First-principles data

aqueous Ge-Si oxidation by CH3CO3H (SiGe cluster model: Ge(SiH$_3$)$_2$(OH)-SiH$_3$), extra explicit H2O: 3, etchant: 1 mol/L, reaction type: multistep oxidation | LC-ωPBE-D3(BJ)/SMD//B3LYP-D4 (remark: this method missed its lab check) | reactant-complex free energy at 25 °C, referenced to the free reactants: 16.2 kJ/mol | Gibbs free energy of the intermediate (bond intact) relative to the separated reactants at 25 °C: 60.5 kJ/mol | Gibbs energy of the second transition state relative to the separated reactants (Ge-O forms, Ge-Si breaks and O-O breaks, 25 °C): 88.9 kJ/mol | G(product complex) − G(separated reactants) at 25 °C: -422.6 kJ/mol
parallel-stacked WS$_2$-on-MoS$_2$ heterobilayer in the AbA BcB configuration, registry given bottom first, anions in caps, strained to a shared lattice constant a | LDA (remark: not checked against measurements) | interlayer spacing d (between the facing atomic planes): 2.916 Å | electrostatic potential jump from the vacuum below to the vacuum above: -40.2 mV | frequency of the shearing vibration between rigid layers: 22.6 cm⁻¹ | interlayer breathing frequency ω$_{LB}$ in the rigid-layer model: 33.7 cm⁻¹